Calculated properties

At the HSE06 on r2SCAN geometries level, a Zn atom (neighbours O at 1.84, 1.86 and 1.87 Å; nearest metal Ga at 3.04 Å; 2.29 Å from the defect) at an O vacancy (charge +2; the missing O was bonded to 1 In and 3 Zn; nearest metals In at 2.2 Å, Zn at 2.3 Å, Zn at 2.4 Å, Zn at 2.5 Å and Ga at 3.6 Å) in amorphous InGaZnO4 of low density (5.24 g/cm³) (remark: such values missed their lab check; a learned potential made the glass; includes a lasting rearrangement of the glass) shows a C_Q (e²qQ/h) of ⁶⁷Zn of 58.3 MHz and a η (EFG) of 0.12.